Computed values

- MnTi2Te6, neutral vacancy on the titanium sublattice in a sheet, vs. pure elements, 27 atoms/cell: HSE06 (remark: doubtful: it includes the strain energy of another functional's geometry) E_f 4.01 eV
- Al4GaB3P8 (Cm, monoclinic), neutral vacancy on the aluminum sublattice (site 3 of 3), 32-atom supercell: r2SCAN (remark: doubtful: the cell, or its vacuum, may be too small for this result) average displacement of first-nearest-neighbor atoms away from the defect site 0.134 angstrom, largest displacement of a host atom 0.727 angstrom
- BaCaAu2As2 (P-3m1), neutral Ca-on-Ba antisite, 24-atom cell, from the pure elements: r2SCAN+SOC E_f 0.62 eV
- Tl2NaKO2 (Cm, monoclinic), substitutional zinc on the thallium site (site 1 of 2), 1 of 12 replaced: r2SCAN (remark: doubtful) net spin magnetic moment per cell 0.266 Bohr magnetons, largest local spin magnetic moment μ_spin 0.010 Bohr magnetons
- (11-20) OsCoF6 surface (R-3, rhombohedral), 13.0 Å thin film: HISS EA 6.17 eV
- NbW4 (C2/m), (110) surface, 8.5 Å film: HSE06 (remark: doubtful: it includes the strain energy of another functional's geometry) surface energy γ 3.89 J/m^2
- SnSi2 (P2/m, monoclinic), substitutional nitrogen on the silicon site (site 2 of 4), 1 of 16 replaced: LDA (remark: doubtful: it includes the strain energy of another functional's geometry) ΔE_sub 0.22 eV
- VS2N3Cl2 (P-1, triclinic), neutral vacancy on the nitrogen sublattice (next to 2 S), vs. pure elements, 32 atoms/cell: SCAN+rVV10 (remark: doubtful: it includes the strain energy of another functional's geometry) E_f -0.15 eV
- GaPdMg, thin film exposing the (10-10) face, ≈8-Å-thick layer with the outermost Ga substituted by Al, indices in the ordered crystal's lattice basis: PBEsol ⟨d_NN⟩ 2.601 angstrom, thickness excluding van der Waals radii 6.432 angstrom, nearest-neighbor distance between a substituted site and the rest of the film 2.509 angstrom
- (10-10) FeBa3Sb2O6 surface (P-3m1, trigonal), 5.0 Å thin film: HSE06 (remark: not the ground state; doubtful: it includes the strain energy of another functional's geometry) surface energy γ 0.61 J/m^2
- ZnMg11Ba (P-1, triclinic), neutral vacancy on the magnesium sublattice (next to 2 Ba, 9 Mg and 1 Zn), 26-atom supercell: r2SCAN density of states within about 0.4 eV of the Fermi energy 0.460 states/eV per atom
- Sc2LaNO2 (P-3m1, trigonal), neutral carbon in an interstitial position, 54-atom supercell: OFR2 density of states within about 0.4 eV of the Fermi energy 0.227 states/eV per atom
- Hf2ScBa3O9 (P-3m1, trigonal), substitutional tin on the hafnium site, 1 of 4 replaced: r2SCAN density of states within about 0.4 eV of the Fermi energy 0.624 states/eV per atom
- (001) AgAs2 surface (P21/c, monoclinic), 15.4 Å thin film: r2SCAN+D3(BJ) surface energy γ 1.00 J/m^2
- Sn2AuRh (P-3m1, trigonal): PBEsol computed bandgap 0.00 eV
- TlKRb2Br4 (P2/m, monoclinic), neutral vacancy on the rubidium sublattice (site 1 of 2), 32-atom supercell: WC net spin magnetic moment per cell 0.996 Bohr magnetons, largest local spin magnetic moment μ_spin 0.130 Bohr magnetons